When Ta at the Σ5 (001) twist grain boundary in fcc Ir (substituting for Ir, 1.35 solute atoms per nm²) is calculated with r²SCAN, the nearest-neighbour Ta–Ir spacing (minimum) is 2.65 Å, the tantalum solute charge by Bader partitioning is 1.78 e and the solute-induced expansion normal to the boundary (relative to the clean boundary) is 0.01 Å.